compound  symmetry  system  method  result
NiHf4Ge  I422  -  HSE06  density of states within about 0.4 eV of the Fermi energy 0.770 states/eV per atom
AuAg2Sn  P4/mmm  neutral Au-on-Ag antisite, 32-atom cell  r²SCAN  density of states within about 0.4 eV of the Fermi energy 0.294 states/eV per atom
Cu2Co  I4/mmm  Fe_{Cu}, with 10% iron  PBEsol  density of states within about 0.4 eV of the Fermi energy 0.857 states/eV per atom; degree of spin polarisation around E_F -59.77 %; total spin moment m_s of the cell 10.4 μB; largest on-site spin moment 2.537 μB
Al4Pd2RuLa  R-3m  neutral Al_{Ru}, 32 atoms/cell  optB88-vdW  density of states within about 0.4 eV of the Fermi energy 0.440 states/eV per atom